DFT results

Compound	Symmetry	Functional	Effective mass of electrons [mₑ]
tetragonal zinc tin selenide Zn2SnSe4	I-4	rVV10	0.08